Crystal & Space group & Case & Functional & Electronic DOS in a window of about ±0.4 eV centered on the Fermi energy [states/eV per atom] \\
\hline
ZrCuAl$_2$ intermetallic & P4/mmm, no. 123 & - & r2SCAN-L & 0.402 \\
IrRh$_4$Al$_5$ intermetallic & P4/mmm, no. 123 & neutral interstitial H atom (H$_{i}$), calculated in a cell of 40 atoms & r2SCAN & 0.329 \\
Sc$_3$ZrO$_6$ (scandium zirconium oxide) & P2$_1$/m, no. 11 & As atom occupying an O lattice site (As$_{O}$) (site 2 of 6), substitution level 1/24 & r2SCAN & 0.092 \\
Ti$_6$Ni$_3$AgAl$_2$ intermetallic & I4mm, no. 107 & - & GAM & 1.174 \\
Nb$_6$MnRh intermetallic & Pm-3, no. 200 & - & PBEsol & 0.924 \\
Ca$_2$Ni$_3$P$_4$ (calcium nickel phosphide) & P-4m2, no. 115 & neutral Ni vacancy defect (v$_{Ni}$) (site 3 of 3), calculated in a cell of 36 atoms & PBEsol & 0.482 \\
beta-tungsten monoboride & - & vanadium atom occupying a W lattice site, substitution level 1/14 & HSE06 & 0.307 \\
Ba$_5$Bi$_3$ intermetallic & P6$_3$/mcm, no. 193 & K atom occupying a Ba lattice site (K$_{Ba}$) (14-fold site), substitution level 1/20 & HSE06 & 0.303 \\